Computed values

Q: What does r2SCAN+U give for FeInO6Zn3 in R3m, no. 160 (remark: without LO-TO splitting)?
A: The top optical phonon is 636 cm-1.

Q: What does DFT (r2SCAN) give for NiSeS in P213 (remark: without LO-TO splitting)?
A: The top optical phonon is 383 cm-1.

Q: What does r2SCAN+rVV10 give for (H3O)2C2O2N8 in C2/m, no. 12 (remark: has imaginary modes; without LO-TO splitting)?
A: The top optical phonon is 2925 cm-1.

Q: What does DFT (r2SCAN) give for In3Na4O8Tl in R-3m, no. 166 (remark: without LO-TO splitting)?
A: The top optical phonon is 499 cm-1.

Q: What does DFT (r2SCAN) give for CaGe2Rh2 in I4/mmm, no. 139 (remark: without LO-TO splitting)?
A: The top optical phonon is 266 cm-1.

Task: estimate the r2SCAN+U result for NiO6Sc2Ti in R3, no. 146 (remark: without LO-TO splitting).
Answer: top optical phonon 688 cm-1

Q: What does DFT (r2SCAN) give for NbRhSi in Pnma (remark: without LO-TO splitting)?
A: The top optical phonon is 413 cm-1.

Q: What does DFT (r2SCAN) give for Mg5ZnN4 in Pmmn (remark: without LO-TO splitting)?
A: The top optical phonon is 625 cm-1.